Simulation summary

DFT-PBEsol predicts that NiP (nickel monophosphide) (Pnma, no. 62) (constrained to the RuP lattice) has a DOS near EF (about ±0.4 eV) of 0.579 states/eV per atom.
DFT-r2SCAN predicts that As3Ga3In2N3Sb (P31m, no. 157) has a DOS near EF (about ±0.4 eV) of 0.254 states/eV per atom.
DFT-PBEsol gives VW4Ge3 (I4/mcm) (remark: doubtful: the average over energy may be far from the value at the Fermi level itself, and can even change the other way) a DOS near EF (about ±0.4 eV) of 0.541 states/eV per atom.
DFT-r2SCAN gives FeIr3 (Pm-3m, no. 221) (ε_biax = +2.25% in the (111) plane) a DOS near EF (about ±0.4 eV) of 0.940 states/eV per atom and a largest local magnetic moment (spin contribution) of 3.188 μB.
DFT-PBEsol predicts that ordered Hf0.5Zr0.5Pd3 (P4/mmm, no. 123) (remark: doubtful: the average over energy may be far from the value at the Fermi level itself, and can even change the other way) has a DOS near EF (about ±0.4 eV) of 0.598 states/eV per atom.
DFT-HSE06 predicts that InN2Zr3 (P6_3/mmc, no. 194) has a DOS near EF (about ±0.4 eV) of 0.389 states/eV per atom.
HSEsol gives C5NbZr5 (C2/m, no. 12) (uniaxially strained by -0.75% along [001]) a DOS near EF (about ±0.4 eV) of 0.255 states/eV per atom, an E(ε) − E(0) of 0.955 meV atom⁻¹ and a σ (uniaxial, tension positive) of -2.996 GPa.
DFT (LDA) gives BaCoFeP2 (I-4m2, no. 119) a DOS near EF (about ±0.4 eV) of 0.585 states/eV per atom.
r²SCAN-L gives As3Ga2In4N3 (P3m1, no. 156) a DOS near EF (about ±0.4 eV) of 0.133 states/eV per atom.
DFT-PBEsol gives BaCrF6 (Fm-3m, no. 225) (120° spiral spin structure) a DOS near EF (about ±0.4 eV) of 0.524 states/eV per atom and a largest local magnetic moment (spin contribution) of 1.577 μB.
DFT-PBEsol predicts that C7Ta4Zr3 (R3m, no. 160) (ε_biax = -3% in the (0001) plane) has a DOS near EF (about ±0.4 eV) of 0.266 states/eV per atom, an E(ε) − E(0) of 41.32 meV atom⁻¹ and an average in-plane stress (σxx + σyy)/2 (tensile > 0) of -19.64 GPa.
DFT-PBEsol predicts that Bi2S7Sr2 (Imma, no. 74) (remark: doubtful) has a DOS near EF (about ±0.4 eV) of 0.235 states/eV per atom.